Computed values

r2SCAN+rVV10 predicts that the etch step (*Si)2SiCl2 + Cl(g) → (*Si)SiCl3 + *Si• (Cl• breaking the Si-Si back bond; once the site has reacted with 1 HCl) on Si(111) with a full layer of H, one on each top Si atom (A = 1.15 nm² per surface cell) (remark: the path was followed in a higher electronic state) has a d_Si-Cl (new bond, product) of 2.06 Å.
r2SCAN+rVV10 gives the etch step (*O)3SiF + HCl(g) + NH3(g) → (*O)2SiClF + *OH + NH3(g) (HCl breaking the Si-O back bond, with NH3 as the proton's relay) on a-SiO2 surface with OH coverage of 4.1 nm⁻² (site: Si, initial bonds: F 1.58 Å, O 1.60 Å, O 1.61 Å, O 1.63 Å, bond broken: 1.63 Å, cell area: 1.45 nm²) (remark: one patch of a glass that a learned potential made; one site of one small amorphous model; the reference surface relaxed to a lower form; the surface is metastable, as it has a lower form) an equilibrium length of the product's new Si-Cl bond of 2.01 Å and an equilibrium length of the product's new O-H bond of 0.96 Å.